First-principles data

[r²SCAN+rVV10] freestanding (101)-oriented Hf0.5Zr0.5O2 thin film 12 cation layers thick, cut from the ferroelectric orthorhombic Pca2_1 phase, polar axis along c, alternating Hf and Zr planes, clean surfaces (remark: not checked against measurements; it may have no barrier to the lower form; only metastable): projection of the mid-slab polar displacement onto its bulk direction, normalized by the bulk magnitude = 58 %, mid-film cation–anion polar displacement (in-plane magnitude) = 0.170 Å, polar displacement of cations relative to anions at the film center, toward the positive surface = 0.062 Å
[r²SCAN+rVV10] 6-cation-layer unsupported (010) slab of polar Pmn2_1 HfO2, indexing cell: 3.4 × 5.1 × 3.8 Å, adsorbates: none (remark: not checked against measurements): projection of the mid-slab polar displacement onto its bulk direction, normalized by the bulk magnitude = 92 %, mid-film cation–anion polar displacement (in-plane magnitude) = 0.289 Å, mid-film cation–anion polar displacement (out-of-plane magnitude) = 0.000 Å
[r²SCAN+rVV10] a free-standing (011) film of 12 cation layers cut from polar orthorhombic (Pca21) ZrO2, polar axis c, with 3 H2O taken up on each face and 1 × (H⁺ taken off on the positive face and H⁺ added on the negative face) per 38 Å² cell (remark: not checked against measurements): projection of the mid-slab polar displacement onto its bulk direction, normalized by the bulk magnitude = 104 %, mid-film cation–anion polar displacement (in-plane magnitude) = 0.206 Å, polar displacement of cations relative to anions at the film center, toward the positive surface = 0.219 Å
[r²SCAN+rVV10] isolated GaN(11-20) slab of 3 cation planes built from the P6_3mc wurtzite phase, adsorbate-free (remark: not checked against measurements): projection of the mid-slab polar displacement onto its bulk direction, normalized by the bulk magnitude = 110 %, mid-film cation–anion polar displacement (in-plane magnitude) = 0.704 Å, mid-film cation–anion polar displacement (out-of-plane magnitude) = 0.000 Å